Simulation summary

Compound; Symmetry; Case; Functional; Remark; Result
V3Mn2Fe; P4/mmm, tetragonal; Ni(Mn) defect, sublattice concentration 1/8; optPBE-vdW; doubtful; "density of states within about 0.4 eV of the Fermi level 1.103 states/eV per atom; spin polarisation near the Fermi level 12.47 %; net spin moment of the cell 1.948 μB; largest spin moment on one atom 1.385 μB"
Ca3Cu2; P4/mbm, tetragonal; Pt(Cu) defect, sublattice concentration 1/12; r2SCAN+SOC; -; density of states within about 0.4 eV of the Fermi level 0.628 states/eV per atom
A15 Mo3Ge; -; In(Mo) defect, sublattice concentration 1/24; r2SCAN+SOC; -; density of states within about 0.4 eV of the Fermi level 0.507 states/eV per atom
Bi3Se4; R-3m, rhombohedral; S(Se) defect (6-fold site), sublattice concentration 1/16; GAM; -; density of states within about 0.4 eV of the Fermi level 0.372 states/eV per atom
Ca2PtPd; Fm-3m; Li substituting for Pd, 1 in 8; DFT (PBEsol); -; density of states within about 0.4 eV of the Fermi level 0.292 states/eV per atom
W6PtAl; Pm-3, cubic; -; hybrid DFT (HSE06); -; density of states within about 0.4 eV of the Fermi level 0.294 states/eV per atom
Ba2MgAg3Sn4; P-4m2, tetragonal; neutral Mg(Ag) defect (5-fold site), 30 atoms per supercell; DFT (PBEsol); -; density of states within about 0.4 eV of the Fermi level 0.415 states/eV per atom
NiCu7; P2/m; -; DFT (r2SCAN); -; density of states within about 0.4 eV of the Fermi level 0.421 states/eV per atom
Ba5Rh2Au; Fmmm; -; DFT (r2SCAN); -; density of states within about 0.4 eV of the Fermi level 0.648 states/eV per atom
TiPd2Zn3; P4mm, tetragonal; -; BLYP; -; "density of states within about 0.4 eV of the Fermi level 0.579 states/eV per atom; spin polarisation near the Fermi level 2.80 %; largest spin moment on one atom 0.364 μB"
TiAu9; C2/m, monoclinic; In(Au) defect (site 2 of 5), sublattice concentration 1/27; hybrid DFT (HSE06); -; density of states within about 0.4 eV of the Fermi level 0.306 states/eV per atom
Pt5Se8Te2; P-3m1, trigonal; neutral Se(Pt) defect (site 2 of 3), 45 atoms per supercell; r2SCAN+rVV10; -; density of states within about 0.4 eV of the Fermi level 0.276 states/eV per atom
Ta2NbWC2; P3m1, trigonal; neutral Nb(W) defect, 24 atoms per supercell; rMS-RPBEl; -; density of states within about 0.4 eV of the Fermi level 0.331 states/eV per atom
Hf3Zr3In; P6_3/m, hexagonal; -; rev-vdW-DF2; -; density of states within about 0.4 eV of the Fermi level 1.038 states/eV per atom
YbNi2Si2; I4/mmm, tetragonal; -; r2SCAN+SOC; -; density of states within about 0.4 eV of the Fermi level 2.276 states/eV per atom
BaIr; P6_3/mmc, hexagonal; Pt(Ir) defect (site 1 of 2), sublattice concentration 1/16; BEEF-vdW; -; density of states within about 0.4 eV of the Fermi level 1.143 states/eV per atom
Mg4Ag4Zn7Ga; C2, monoclinic; distant pair; hybrid DFT (HSE06); -; density of states within about 0.4 eV of the Fermi level 0.251 states/eV per atom
V3Al2C; P4132; -; DFT (PBEsol); -; "density of states within about 0.4 eV of the Fermi level 0.534 states/eV per atom; shear modulus (Hill average) 128.5 GPa; Young's modulus (Hill average) 317.3 GPa; elastic constant C11 349.1 GPa; elastic constant C12 124.5 GPa; elastic constant C44 140.5 GPa"
infinite-layer CaCuO2; -; Cd(Cu) defect, 25% Cd doping; r2SCAN+rVV10; -; density of states within about 0.4 eV of the Fermi level 0.140 states/eV per atom
MgAgZn2Se4; I-42m, tetragonal; Hg(Zn) defect, sublattice concentration 1/8; r2SCAN-L; -; density of states within about 0.4 eV of the Fermi level 0.545 states/eV per atom
Ta5Mo4; P-3m1; -; DFT (LDA); -; density of states within about 0.4 eV of the Fermi level 0.790 states/eV per atom
LaZrGe; I4/mmm, tetragonal; Ga(Ge) defect, sublattice concentration 1/10; DFT (r2SCAN); -; density of states within about 0.4 eV of the Fermi level 1.196 states/eV per atom
La5Pb3S; P63/mcm; neutral H interstitial, 36-atom cell; vdW-DF3-opt2; -; density of states within about 0.4 eV of the Fermi level 0.717 states/eV per atom
Ag8CuIn3; P3m1, trigonal; neutral Ag(Cu) defect, 48 atoms per supercell; hybrid DFT (HSE06); doubtful: the cells may differ in a second way, such as a distortion that only some of them made, so their differences needn't come from the stated change; density of states within about 0.4 eV of the Fermi level 0.228 states/eV per atom